DFT results

When a Cl atom (in Cl3Si; bonded to Si; Cl-Si 2.02 Å; one of 2 alike) of the adsorbed product of the step Si2Cl6 → SiCl3* + SiCl3* (SiCl3 = trichlorosilyl) on clean wz-ZnO(10-10) surface (coverage 0.75 per nm²) is calculated with r²SCAN on r²SCAN+rVV10 geometries (remark: the product may have lower forms), the Bader charge of Cl (ground state) is -0.73 e, the Bader charge of Cl (with the core hole, counting its charge) is 0.02 e, the adsorbate's gain of Bader electrons with the core hole (which overstates the charge transfer) is 0.16 and the range of the initial-state Cl 2p3/2 shifts over the like atoms (highest less lowest) is 0.06 eV.

When a Cl atom (bonded to Mo; one of 2 alike) of intact adsorbed MoO2Cl2 on AlN(0001) with three OH and one H2O per four outermost Al atoms, one on each (coverage 1.00 per nm²) is calculated with r²SCAN on r²SCAN+rVV10 geometries (remark: the slab has an unscreened polarization field; the surface is metastable, as it has a lower form; less sure, as electrons probably drifted into a level that the hole pulls down), the Bader charge of Cl (with the core hole, counting its charge) is 0.12 e and the adsorbate's gain of Bader electrons with the core hole (which overstates the charge transfer) is 0.22.

When a Cl atom (in Cl3Si; bonded to Si, and to Hf of the surface; Cl-Si 2.15 Å, Cl-surface Hf 2.93 Å) of the adsorbed product of the step SiCl3* → SiCl2* + Cl* (earlier: Si2Cl6 dissociates at its bond to SiCl3; SiCl3 = trichlorosilyl) on bare monoclinic HfO2(-111) (coverage 0.76 per nm²) is calculated with r²SCAN on r²SCAN+rVV10 geometries (remark: the product may have lower forms), the Bader charge of Cl (ground state) is -0.73 e, the Bader charge of Cl (with the core hole, counting its charge) is -0.02 e and the adsorbate's gain of Bader electrons with the core hole (which overstates the charge transfer) is 0.21.